At the r2SCAN+rVV10 level, Cs₂TlAs₃P₄ (No. 62) shows a mass per unit volume of 4.41 g/cm^3, an energy relative to competing phases of 21 meV/atom and an E_coh of 3.08 eV atom⁻¹. At the r2SCAN meta-GGA level, Ti3Cr2Ge3 (P63/mcm) shows a mass per unit volume of 6.40 g/cm^3, an energy relative to competing phases of 30 meV/atom, an E_coh of 4.56 eV atom⁻¹ and a total DOS at the Fermi energy of 0.87 per eV per atom. At the r2SCAN+U level, Cr₂Ti₃GeO₁₁ (No. 2) shows a mass per unit volume of 4.78 g/cm^3 and an energy relative to competing phases of 20 meV/atom. According to r2SCAN+U+rVV10, VSiF₈ (No. 53) has a mass per unit volume of 3.35 g/cm^3 and an energy relative to competing phases of 87 meV/atom. According to r2SCAN meta-GGA, In₄Bi₃ (No. 220) has a mass per unit volume of 8.67 g/cm^3, an energy relative to competing phases of 97 meV/atom, an E_coh of 2.33 eV atom⁻¹ and a total DOS at the Fermi energy of 0.57 per eV per atom. At the r2SCAN meta-GGA level, Fe6Si2B (P-62m) shows a mass per unit volume of 6.94 g/cm^3, an energy relative to competing phases of -21 meV/atom, an E_coh of 5.10 eV atom⁻¹ and a total DOS at the Fermi energy of 0.36 per eV per atom. At the r2SCAN meta-GGA level, Mo₂Tc (No. 139) shows a mass per unit volume of 10.53 g/cm^3, an energy relative to competing phases of 53 meV/atom, an E_coh of 5.79 eV atom⁻¹ and a total DOS at the Fermi energy of 0.86 per eV per atom. According to r2SCAN+rVV10, CaBi₂O₄ (No. 55) has a mass per unit volume of 6.73 g/cm^3, an energy relative to competing phases of 47 meV/atom and an E_coh of 4.55 eV atom⁻¹. According to r2SCAN meta-GGA, Tb₄YN₃ (No. 166) has a mass per unit volume of 8.09 g/cm^3, an energy relative to competing phases of 46 meV/atom and a total DOS at the Fermi energy of 0.35 per eV per atom. At the r2SCAN meta-GGA level, Ni₆Zn (No. 148) shows a mass per unit volume of 9.18 g/cm^3, an energy relative to competing phases of 21 meV/atom, an E_coh of 4.23 eV atom⁻¹ and a total DOS at the Fermi energy of 1.05 per eV per atom. At the r2SCAN+rVV10 level, BaZn₂Se₃ (No. 31) shows a mass per unit volume of 5.13 g/cm^3, an energy relative to competing phases of 141 meV/atom and an E_coh of 3.50 eV atom⁻¹. Experimentally, WO3 (P-1) has a density of 7.16 g/cm³ (triclinic) and a cohesive energy of 6.3084 eV per atom (triclinic, 0 K). According to r2SCAN meta-GGA, triclinic tungsten(VI) oxide (No. 2) has a mass per unit volume of 7.19 g/cm^3, an energy relative to competing phases of -49 meV/atom and an E_coh of 6.44 eV atom⁻¹.